First-principles data

orthorhombic CaYC4 [Cmmm, orthorhombic], under uniaxial strain of +3% in the [001] direction, other dimensions fixed by GGA-PBEsol (remark: without LO-TO splitting) => highest optical phonon frequency at Γ 1776 cm-1
rhombohedral Hg2Zn3SSe4 [R3m, rhombohedral], (11-20) biaxial strain, ε = +3.6% by r²SCAN (remark: without LO-TO splitting) => highest optical phonon frequency at Γ 286 cm-1
tetragonal Zr3Au2In [P4/mmm, tetragonal] by HSE06 (remark: without LO-TO splitting) => highest optical phonon frequency at Γ 185 cm-1
Zr2CoIr3In2 [C222], +3% biaxial strain in the (010) plane by GGA-PBEsol (remark: without LO-TO splitting) => highest optical phonon frequency at Γ 237 cm-1
tetragonal SrLu2S2H4 [I4/mmm, tetragonal] by HSE06 (remark: without LO-TO splitting) => highest optical phonon frequency at Γ 1133 cm-1
tetragonal Mg2AuAg [P4/mmm, tetragonal] by PET-OMAD-S (machine-learned potential) (remark: without LO-TO splitting) => highest optical phonon frequency at Γ 262 cm-1
cubic NbCo2Cu [Fm-3m, cubic], in the unit cell of NbCo2Al by HSE06 (remark: doubtful; without LO-TO splitting) => highest optical phonon frequency at Γ 253 cm-1
Mg2Al2S3Te2 [P-3m1], -0.8% biaxial strain in the (0001) plane by rVV10 (remark: without LO-TO splitting) => highest optical phonon frequency at Γ 541 cm-1
Ca2BiSb2 [Immm] by rev-vdW-DF2 (remark: without LO-TO splitting) => highest optical phonon frequency at Γ 180 cm-1
rhombohedral HgGaSbTe [R3m, rhombohedral] by r²SCAN (remark: without LO-TO splitting) => highest optical phonon frequency at Γ 207 cm-1
tetragonal Ni3CuAl4 [P4/mmm, tetragonal] by GGA-PBEsol (remark: without LO-TO splitting) => highest optical phonon frequency at Γ 370 cm-1
trigonal GaBP2 [P3m1, trigonal], (0001)-plane biaxial strain: +3%, cell clamped out of plane by GGA-PBEsol (remark: without LO-TO splitting) => highest optical phonon frequency at Γ 713 cm-1
rhombohedral Hf2GaC [R-3m, rhombohedral], under uniaxial strain of +1.5% in the [11-20] direction, other dimensions fixed by r²SCAN (remark: without LO-TO splitting) => highest optical phonon frequency at Γ 589 cm-1
orthorhombic MgZn2S2Te [Imm2, orthorhombic] by GGA-PBEsol (remark: without LO-TO splitting) => highest optical phonon frequency at Γ 343 cm-1
tetragonal thallium indium telluride [I-4m2, tetragonal] by GGA-PBEsol (remark: without LO-TO splitting) => highest optical phonon frequency at Γ 174 cm-1
Cu2P [Fm-3m] by GGA-PBEsol (remark: without LO-TO splitting) => highest optical phonon frequency at Γ 292 cm-1
tetragonal SbSO [I4/mmm, tetragonal] by r²SCAN (remark: without LO-TO splitting) => highest optical phonon frequency at Γ 522 cm-1
rhombohedral nickel(II) stannate [R-3, rhombohedral], ε_[11-20] = -1.5%, uniaxial by rigid-ion Morse (force field) (remark: without LO-TO splitting) => highest optical phonon frequency at Γ 764 cm-1
trigonal YBiO2S [P3m1, trigonal] by MACE-MPA-0+D3(BJ) (machine-learned potential) (remark: without LO-TO splitting) => highest optical phonon frequency at Γ 449 cm-1
orthorhombic Sc4PSb3 [Cmmm, orthorhombic] by GGA-PBEsol (remark: without LO-TO splitting) => highest optical phonon frequency at Γ 271 cm-1
trigonal GaAl3AsBi3 [P3m1, trigonal] by r²SCAN (remark: without LO-TO splitting) => highest optical phonon frequency at Γ 341 cm-1
GeS2 [I-42d], +2.4% biaxial strain in the (110) plane, other dimensions held by GGA-PBEsol (remark: without LO-TO splitting) => highest optical phonon frequency at Γ 387 cm-1
gamma-TiCu by LDA (remark: without LO-TO splitting) => highest optical phonon frequency at Γ 320 cm-1
orthorhombic Pb3CdSeTe3 [Amm2, orthorhombic] by HSE06 (remark: without LO-TO splitting) => highest optical phonon frequency at Γ 139 cm-1
tetragonal AuCuIn4 [P4/mmm, tetragonal], (110)-plane biaxial strain: +1%, cell clamped out of plane by PET-MAD-S 1.6 (machine-learned potential) (remark: without LO-TO splitting) => highest optical phonon frequency at Γ 146 cm-1
orthorhombic ZrSi2C3 [Imm2, orthorhombic] by r²SCAN (remark: without LO-TO splitting) => highest optical phonon frequency at Γ 798 cm-1
rhombohedral YAuF6 [R-3, rhombohedral] by WC (remark: doubtful: it relaxed to a cell whose proportions differ from the given one's by over 8%; without LO-TO splitting) => highest optical phonon frequency at Γ 534 cm-1
cubic HfRuIrAl [F-43m, cubic], ε_[111] = -1%, uniaxial by MACE-MPA-0 (machine-learned potential) (remark: without LO-TO splitting) => highest optical phonon frequency at Γ 300 cm-1
tetragonal CuGa2PSe2 [I-4m2, tetragonal] by r²SCAN (remark: without LO-TO splitting) => highest optical phonon frequency at Γ 360 cm-1
rhombohedral Ba2GaAl [R3m, rhombohedral], (0001)-plane biaxial strain: +4.5%, cell clamped out of plane by HSE06 (remark: without LO-TO splitting) => highest optical phonon frequency at Γ 254 cm-1
monoclinic Mg2Zn2SnGeO8 [C2/m, monoclinic] by r²SCAN (remark: without LO-TO splitting) => highest optical phonon frequency at Γ 686 cm-1
tetragonal V2Pd3 [I4/mmm, tetragonal] by HSE06 (remark: without LO-TO splitting) => highest optical phonon frequency at Γ 289 cm-1